* Ni3Ag [Pmm2]: PBEsol average volume per atom 12.0 Å3/atom
* tetragonal CdMoIr₂ [P4/mmm]: PBEsol average volume per atom 15.4 Å3/atom
* trigonal In₂PAs [P3̄m1], P-3m1 order with 25% unlike pairs: GFN1-xTB (tight binding) (remark: doubtful: it relaxed to a cell whose proportions differ from the given one's by over 8%) average volume per atom 19.9 Å3/atom
* tetragonal CdSn₄Se₅ [I4/m]: r2SCAN average volume per atom 26.6 Å3/atom